When H₂O₂ + Si(OH)₂(OSiH₃)₂ → Si(OH)₂(OOH)(OSiH₃) + SiH₃(OH) (in water) (1 molar in pure water, molecules treated as undissociated, explicit solvent omitted) is calculated with ωB97M-V/C-PCM//B3LYP-D4 (remark: checked against only a few measurements), the ΔrG(25 °C) is 30.8 kJ/mol.

When the conversion of H₂O + Si(OH)₃(OB(OH)₂) to B(OH)₃ + Si(OH)₄ in water (1 molar in pure water, molecules treated as undissociated, explicit solvent omitted) is calculated with LC-ωPBE-D3(BJ)/SMD//B3LYP-D4 (remark: checked against only a few measurements), the ΔrG(25 °C) is -10.7 kJ/mol.

We ran r²SCAN-D4/SMD//B3LYP-D4 on the aqueous reaction HCl + SiF2(SiH3)2 → SiF2Cl(SiH3) + SiH4 (undissociated molecules at 1 mol/L in pure water, no explicit solvent) (remark: checked against only a few measurements) and found that its ΔrG(25 °C) is -110.3 kJ/mol.

We ran DLPNO-CCSD(T)/CBS//B3LYP-D4 plus ωB97M-V/SMD solvation on the aqueous reaction SiF(NH2)2(N(SiH3)2) + H3PO4 → SiF(NH2)2(OP(O)(OH)2) + SiH3(NHSiH3) (1 molar in pure water, molecules treated as undissociated, explicit solvent omitted) (remark: checked against only a few measurements) and found that its ΔrG(25 °C) is -43.1 kJ/mol.

We ran LC-ωPBE-D3(BJ)/SMD//B3LYP-D4 on HBr + In(OH)₂(NH₂)(H₂O) → NH₃ + InBr(OH)₂(H₂O) (in water) (1 molar in pure water, molecules treated as undissociated, explicit solvent omitted) (remark: checked against only a few measurements) and found that its ΔrG(25 °C) is -62.2 kJ/mol.

We ran PBE0-D3(BJ)/SMD//B3LYP-D4 on the conversion of H₂O₂ + Ti(OH)₃(NHTi(OH)₃) to Ti(OH)₃(OOH) + Ti(OH)₃(NH₂) in water (1 molar in pure water, molecules treated as undissociated, explicit solvent omitted) (remark: checked against only a few measurements) and found that its ΔrG(25 °C) is -71.7 kJ/mol.

When the reaction of H₂SO₄ with Si(OH)₃(NHSiH₃) in aqueous solution to form SiH₃(NH₂) and Si(OH)₃(OS(O)₂(OH)) (1 molar in pure water, molecules treated as undissociated, explicit solvent omitted) is calculated with r²SCAN-D4/SMD//B3LYP-D4 (remark: checked against only a few measurements), the ΔrG(25 °C) is -25.3 kJ/mol.

When HOCl + SiH₂(SiH₃)₂ → HCl + SiH₂(SiH₃)(OSiH₃) (in water) (1 molar in pure water, molecules treated as undissociated, explicit solvent omitted) is calculated with ωB97M-V/C-PCM//B3LYP-D4 (remark: checked against only a few measurements), the ΔrG(25 °C) is -410.0 kJ/mol.

When the aqueous reaction H4F2O3Si3 (SMILES F[Si]1(F)O[SiH2]O[SiH2]O1) + H2O → SiF2(OH)(OSiH2OSiH2OH) (1 molar in pure water, molecules treated as undissociated, explicit solvent omitted) is calculated with ωB97M-V/C-PCM//B3LYP-D4 (remark: checked against only a few measurements), the ΔrG(25 °C) is 2.7 kJ/mol.

We ran ωB97M-V/SMD//B3LYP-D4 on NH₃ + Si(OH)₃(SiH₃) → Si(OH)₃(NH₂) + SiH₄ (in water) (1 molar in pure water, molecules treated as undissociated, explicit solvent omitted) (remark: checked against only a few measurements) and found that its ΔrG(25 °C) is -85.2 kJ/mol and its ΔrE (electronic) is -79.1 kJ/mol.

We ran r²SCAN-D4/SMD//B3LYP-D4 on the aqueous reaction H3PO4 + In(OH)2(OGa(OH)2(H2O))(H2O) → P(O)(OH)2(OIn(OH)2(H2O)) + Ga(OH)3(H2O) (undissociated molecules at 1 mol/L in pure water, no explicit solvent) (remark: checked against only a few measurements) and found that its ΔrG(25 °C) is -6.0 kJ/mol.

We ran ωB97M-V/C-PCM//B3LYP-D4 on HCl + InCl₂(SbH₂)(H₂O) → InCl₃(H₂O) + SbH₃ (in water) (1 molar in pure water, molecules treated as undissociated, explicit solvent omitted) (remark: checked against only a few measurements) and found that its ΔrG(25 °C) is -14.1 kJ/mol.

We ran ωB97M-V/C-PCM//B3LYP-D4 on H₃PO₄ + SiH₂(OSiH₃)₂ → P(O)(OH)₂(OSiH₂OSiH₃) + SiH₃(OH) (in water) (1 molar in pure water, molecules treated as undissociated, explicit solvent omitted) (remark: checked against only a few measurements) and found that its ΔrG(25 °C) is 13.8 kJ/mol.

We ran PBE0-D3(BJ)/SMD//B3LYP-D4 on the forward reaction of the aqueous equilibrium HF + [B(OH)₄]⁻ ⇌ H₂O + [BF(OH)₃]⁻ (1 molar in pure water, molecules treated as undissociated, explicit solvent omitted) (remark: ωB97M-V favors borates' fluorination far too much, to judge by measurements; the continuum hydrates HF too weakly) and found that its ΔrG(25 °C) is -55.5 kJ/mol.

When the aqueous reaction S(O)2(OH)(OOH) + SiH2(SiH3)2 → H2SO4 + SiH(OH)(SiH3)2 (undissociated molecules at 1 mol/L in pure water, no explicit solvent) is calculated with LC-ωPBE-D3(BJ)/SMD//B3LYP-D4 (remark: checked against only a few measurements), the ΔrG(25 °C) is -425.1 kJ/mol.

When the aqueous reaction HF + H4O6Si2 (SMILES O[Si]1(O)O[Si](O)(O)O1) → Si(OH)3(OSiF(OH)2) (1 molar in pure water, molecules treated as undissociated, explicit solvent omitted) is calculated with r²SCAN-D4/SMD//B3LYP-D4 (remark: checked against only a few measurements; the continuum hydrates HF too weakly), the ΔrG(25 °C) is -116.9 kJ/mol.

We ran DLPNO-CCSD(T)/CBS//B3LYP-D4 plus ωB97M-V/SMD solvation on the reaction of H₃PO₄ with GeH(OH)(GeH₃)₂ in aqueous solution to form H₂O and P(O)(OH)₂(OGeH(GeH₃)₂) (1 molar in pure water, molecules treated as undissociated, explicit solvent omitted) (remark: checked against only a few measurements) and found that its ΔrG(25 °C) is -14.2 kJ/mol.

We ran r²SCAN-D4/SMD//B3LYP-D4 on the conversion of NH₂OH + Ti(OH)₃(OTi(OH)₃) to Ti(OH)₃(ONH₂) + Ti(OH)₄ in water (1 molar in pure water, molecules treated as undissociated, explicit solvent omitted) (remark: checked against only a few measurements) and found that its ΔrG(25 °C) is -19.4 kJ/mol.

We ran LC-ωPBE-D3(BJ)/SMD//B3LYP-D4 on HBr + InCl₂(PH₂)(H₂O) → PH₃ + InBrCl₂(H₂O) (in water) (1 molar in pure water, molecules treated as undissociated, explicit solvent omitted) (remark: checked against only a few measurements) and found that its ΔrG(25 °C) is -64.9 kJ/mol.

We ran ωB97M-V/C-PCM//B3LYP-D4 on H₂O + Sn(OH)₃(OSn(OH)₃) → 2 Sn(OH)₄ (aqueous) (1 molar in pure water, molecules treated as undissociated, explicit solvent omitted) (remark: checked against only a few measurements) and found that its ΔrG(25 °C) is -9.2 kJ/mol.

When H₂O₂ + GeH(OH)(GeH₃)₂ → H₂O + Ge(OH)₂(GeH₃)₂ (in water) (1 molar in pure water, molecules treated as undissociated, explicit solvent omitted) is calculated with LC-ωPBE-D3(BJ)/SMD//B3LYP-D4 (remark: checked against only a few measurements), the ΔrG(25 °C) is -376.2 kJ/mol.

We ran DLPNO-CCSD(T)/CBS//B3LYP-D4 plus ωB97M-V/SMD solvation on the aqueous substitution reaction between H₃PO₄ and Sn(OH)₃(OGa(OH)₂(H₂O)) yielding Sn(OH)₃(OP(O)(OH)₂) and Ga(OH)₃(H₂O) (1 molar in pure water, molecules treated as undissociated, explicit solvent omitted) (remark: checked against only a few measurements) and found that its ΔrG(25 °C) is -5.0 kJ/mol.

We ran DLPNO-CCSD(T)/CBS//B3LYP-D4 plus ωB97M-V/SMD solvation on the aqueous reaction HCl + Si(OH)3(NHSiH3) → SiH3(NH2) + SiCl(OH)3 (undissociated molecules at 1 mol/L in pure water, no explicit solvent) (remark: checked against only a few measurements) and found that its ΔrG(25 °C) is -26.1 kJ/mol.

We ran ωB97M-V/C-PCM//B3LYP-D4 on the aqueous reaction H3PO4 + Si(OSiH3)3(OP(O)(OH)2) → Si(OSiH3)2(OP(O)(OH)2)2 + SiH3(OH) (1 molar in pure water, molecules treated as undissociated, explicit solvent omitted) (remark: checked against only a few measurements) and found that its ΔrG(25 °C) is -11.6 kJ/mol.